Computed values

LDA predicts that Cd5Hg3S7Se [R3m] has a theoretical electronic band gap of 0.00 eV.
WC predicts that LaAl2BiO6 [R32] has a theoretical electronic band gap of 2.70 eV.
BLYP gives a 2D sheet of Nb2ReS6 a theoretical electronic band gap of 0.00 eV.
HSEsol predicts that SrSnO3 [Imma] has a theoretical electronic band gap of 2.98 eV. Experimentally, SrSnO3 (perovskite, Pnma) has an optical gap of 4.06 eV.
r²SCAN predicts that NiAg9Al2 [P-3m1] (at 2.5 GPa) has a theoretical electronic band gap of 0.00 eV.
revPBE gives Al2TaNbS8 [C2] (+3% biaxial strain in the (001) plane) a theoretical electronic band gap of 1.54 eV.
PBEsol predicts that C14 Laves phase NbFe2 [P63/mmc] (+0.75% shear strain between [0001] and [1-100]) has a theoretical electronic band gap of 0.00 eV.
HSE06@PBE predicts that Mg4SnSiO8 [P2/m] (at 3 GPa) has a theoretical electronic band gap of 5.27 eV.